DFT results

Q: What does r2SCAN+rVV10 shifted to the HSE06 gap give for monoclinic C$_{10}$H$_{18}$FNO$_{3}$ (space group P2$_{1}$)?
A: The energy at which direct absorption first reaches 1 per micrometre is 6.64 eV, the computed absorption threshold measured from the band-gap energy is 0.10 eV, the energy at which direct absorption first reaches 10 per micrometre is 6.87 eV, the direct-transition absorption coefficient α(589 nm) is 0.00 per μm and the ideal PCE at 0.5 μm absorber thickness (direct transitions only) is 0.0 %.

Q: What does r2SCAN shifted to the HSE06 gap give for orthorhombic cesium copper gold fluoride Cs$_{2}$CuAuF$_{8}$ (space group Immm)?
A: The energy at which direct absorption first reaches 1 per micrometre is 3.51 eV, the computed absorption threshold measured from the band-gap energy is 0.02 eV, the energy at which direct absorption first reaches 10 per micrometre is 3.57 eV, the direct-transition absorption coefficient α(589 nm) is 0.00 per μm and the ideal PCE at 0.5 μm absorber thickness (direct transitions only) is 0.6 %.

Q: What does r2SCAN shifted to the HSE06 gap give for Sc2GeO5 (space group C2/c)?
A: The energy at which direct absorption first reaches 1 per micrometre is 6.19 eV, the computed absorption threshold measured from the band-gap energy is 0.08 eV, the energy at which direct absorption first reaches 10 per micrometre is 6.48 eV, the direct-transition absorption coefficient α(589 nm) is 0.00 per μm and the ideal PCE at 0.5 μm absorber thickness (direct transitions only) is 0.0 %.

Task: estimate the r2SCAN shifted to the HSE06 gap result for tetragonal silver bismuth fluoride Ag$_{5}$BiF$_{8}$ (space group I-4m2).
Answer: energy at which direct absorption first reaches 1 per micrometre 3.53 eV, computed absorption threshold measured from the band-gap energy 0.47 eV, energy at which direct absorption first reaches 10 per micrometre 3.80 eV, direct-transition absorption coefficient α(589 nm) 0.00 per μm and ideal PCE at 0.5 μm absorber thickness (direct transitions only) 1.0 %

Task: estimate the r2SCAN+rVV10 shifted to the HSE06 gap result for C12H9Cl2N3O4 (space group P-1).
Answer: energy at which direct absorption first reaches 1 per micrometre 4.00 eV, computed absorption threshold measured from the band-gap energy 0.00 eV, energy at which direct absorption first reaches 10 per micrometre 4.34 eV, direct-transition absorption coefficient α(589 nm) 0.00 per μm and ideal PCE at 0.5 μm absorber thickness (direct transitions only) 0.0 %

Q: What does r2SCAN+U+rVV10 shifted to the HSE06 gap give for monoclinic cesium manganese indium bromide CsMnInBr$_{4}$ (space group P2$_{1}$/m)?
A: The energy at which direct absorption first reaches 1 per micrometre is 3.48 eV, the computed absorption threshold measured from the band-gap energy is 0.02 eV, the energy at which direct absorption first reaches 10 per micrometre is 3.92 eV, the direct-transition absorption coefficient α(589 nm) is 0.00 per μm and the ideal PCE at 0.5 μm absorber thickness (direct transitions only) is 1.3 %.

Task: estimate the r2SCAN shifted to the HSE06 gap result for AgSiF₅ (space group C2/c, no. 15).
Answer: energy at which direct absorption first reaches 1 per micrometre 6.03 eV, computed absorption threshold measured from the band-gap energy 0.91 eV, energy at which direct absorption first reaches 10 per micrometre 8.48 eV, direct-transition absorption coefficient α(589 nm) 0.00 per μm and ideal PCE at 0.5 μm absorber thickness (direct transitions only) 0.0 %

Task: estimate the r2SCAN+rVV10 shifted to the HSE06 gap result for C9H8N4 (space group P21).
Answer: energy at which direct absorption first reaches 1 per micrometre 2.99 eV, computed absorption threshold measured from the band-gap energy 0.14 eV, energy at which direct absorption first reaches 10 per micrometre 2.99 eV, direct-transition absorption coefficient α(589 nm) 0.00 per μm and ideal PCE at 0.5 μm absorber thickness (direct transitions only) 4.4 %

Q: What does r2SCAN shifted to the HSE06 gap give for trigonal MgPdTeO$_{6}$ (space group P-31c)?
A: The energy at which direct absorption first reaches 1 per micrometre is 3.59 eV, the computed absorption threshold measured from the band-gap energy is 0.14 eV, the energy at which direct absorption first reaches 10 per micrometre is 3.87 eV, the direct-transition absorption coefficient α(589 nm) is 0.00 per μm and the ideal PCE at 0.5 μm absorber thickness (direct transitions only) is 1.0 %.

Task: estimate the r2SCAN shifted to the HSE06 gap result for trigonal lanthanum gallium hafnium oxide La$_{3}$Ga$_{5}$HfO$_{14}$ (space group P321).
Answer: energy at which direct absorption first reaches 1 per micrometre 5.68 eV, computed absorption threshold measured from the band-gap energy 0.10 eV, energy at which direct absorption first reaches 10 per micrometre 6.35 eV, direct-transition absorption coefficient α(589 nm) 0.00 per μm and ideal PCE at 0.5 μm absorber thickness (direct transitions only) 0.0 %

Q: What does r2SCAN shifted to the HSE06 gap give for RbGd(SO4)2 (space group P2/c)?
A: The energy at which direct absorption first reaches 1 per micrometre is 7.59 eV, the computed absorption threshold measured from the band-gap energy is 0.03 eV, the energy at which direct absorption first reaches 10 per micrometre is 9.35 eV, the direct-transition absorption coefficient α(589 nm) is 0.00 per μm and the ideal PCE at 0.5 μm absorber thickness (direct transitions only) is 0.0 %.

Task: estimate the r2SCAN+rVV10 shifted to the HSE06 gap result for orthorhombic potassium barium bromide KBa$_{2}$Br$_{5}$ (space group Immm).
Answer: energy at which direct absorption first reaches 1 per micrometre 5.00 eV, computed absorption threshold measured from the band-gap energy 0.32 eV, energy at which direct absorption first reaches 10 per micrometre 6.04 eV, direct-transition absorption coefficient α(589 nm) 0.00 per μm and ideal PCE at 0.5 μm absorber thickness (direct transitions only) 0.0 %